First-principles data

## Sr5Au2Ag intermetallic (space group Fmmm, no. 69)
optB88-vdW results
near-Fermi-level density of states (DOS, window half-width ≈ 0.4 eV): 0.613 states/eV per atom

## wurtzite BeO (space group P63mc)
r²SCAN results
median energy of optical transitions: 15.29 eV

## aluminum selenide Al5Se8, (001) film, approx. thickness 10 Å, S instead of the outermost Se
TM results
near-Fermi-level density of states (DOS, window half-width ≈ 0.2 eV): 0.255 states/eV per atom

## MnFe2Ni intermetallic (space group P3m1, no. 156), (11-20) face, film 4.9 angstroms in thickness
r²SCAN results
mean distance to the closest neighbouring atom: 2.434 Å
slab thickness between the outermost nuclei: 4.418 Å
shortest interatomic contact: 2.395 Å

## Zr4Ag intermetallic (space group I4/mmm, no. 139)
rev-vdW-DF2 results
remark: doubtful: it includes the strain energy of another functional's geometry
E_f: -0.06 eV atom⁻¹

## calcium zinc silicide CaZnSi (space group P63/mmc, no. 194), (11-20) face, film 8.4 angstroms in thickness
r²SCAN results
E_surf: 1.20 J m-2

## RuSn intermetallic (space group Pm-3m, no. 221), (1 1 0) face, film 9.0 angstroms in thickness
r2SCAN+SOC results
remark: doubtful
E_vac − E_F: 4.62 eV

## HfZr3N2 (space group Amm2), (010) surface, 15.2 Å film
r²SCAN results
mean distance to the closest neighbouring atom: 2.231 Å
slab thickness between the outermost nuclei: 14.28 Å
shortest interatomic contact: 2.175 Å

## magnesium zinc cadmium selenide Mg3Zn5CdSe9 (space group P31m, no. 157)
r²SCAN results
E_f: -1.03 eV atom⁻¹

## MnCu3Al4 intermetallic (space group P4/mmm, no. 123), neutral vacancy on the copper sublattice (V_Cu) (next to 8 Al, 5 Cu and 1 Mn), 32-atom simulation cell, with respect to the elemental phases
MACE-MPA-0 (machine-learned potential) results
formation energy E_f: 0.29 eV

## tetragonal GeO2
AM05 results
computed widest DOS gap near the Fermi level E_F: 1.867 eV
computed occupied-unoccupied gap: 1.867 eV
experiment: band gap = 4.68 eV (rutile)

## bismuth selenide Bi10Se3 (space group R-3m, no. 166), tellurium incorporated on the selenium sublattice (Te_Se) (3-fold site), 1 in every 12 substituted
LDA results
remark: doubtful: it includes the strain energy of another functional's geometry
substitution energy: 0.30 eV